DFT results

We ran r2SCAN meta-GGA on double perovskite LiLa2RuO6 and found that its elastic constant C11 is 206 GPa, its elastic constant C12 is 74.8 GPa, its elastic constant C13 is 85.2 GPa, its elastic constant C22 is 120 GPa, its elastic constant C23 is 68.2 GPa and its elastic constant C33 is 203 GPa.

We ran r2SCAN meta-GGA on LuBi3O6 in R-3 and found that its number of electrons in occupied 5d states per Lu atom is 1.2, its centre of gravity of the occupied Lu 5d states with respect to the top of the valence band is -3.22 eV, its number of electrons in occupied 4f states per Lu atom is 14, its centre of gravity of the occupied Lu 4f states with respect to the top of the valence band is -2.10 eV, its number of electrons in occupied 6s states per Bi atom is 1.7 and its centre of gravity of the occupied Bi 6s states with respect to the top of the valence band is -8.27 eV.